| Formula | System | Method | Remark | Result |
|---|---|---|---|---|
| amorphous SiO2 with 4.1 OH per nm² | tetrakis(dimethylamido)hafnium adsorbed on a full inhibitor layer of butyl(dimethylamino)dimethylsilane (bound by SiMe2(nBu)(NMe2) + H* → SiC6H15* + C2H7N; 2.1 per nm²), 1.45 nm² cell | transition-state theory on ωB97M-V//r²SCAN+rVV10 | not checked against measurements; one patch of a glass that a learned potential made; the slab has a lower form; with estimated vibrations | Arrhenius activation energy of molecular desorption at 250 °C 0.81 eV; log10 k_des (k_des in s⁻¹) for desorption of the intact molecule at 150 °C 9.5; log10 k_des (k_des in s⁻¹) for desorption of the intact molecule at 250 °C 11.3; log10 k_des (k_des in s⁻¹) for desorption of the intact molecule at 350 °C 12.6 |
| gaseous SiH2(tBu) | name: (tert-butyl)dihydridosilicon | PBE0-D3(BJ)//ωB97X-D3(BJ) | this method's mean absolute error is over its lab check's limit | AEA 1.21 eV |